First-principles data

Q: What does DFT (PBEsol) give for Cs3KNa4Se2Te2 (I4mm)?
A: The bulk modulus is 18 GPa.

Q: What does hybrid DFT (HSE06) give for Rb₂PdSSe (Cmc2₁)?
A: The lattice constant a is 3.734 Å, the lattice constant b is 12.40 Å, the lattice constant c is 12.55 Å, the density is 4.437 g/cm³, the mean distance to the nearest neighbour is 2.790 Å and the shortest distance between two atoms is 2.399 Å.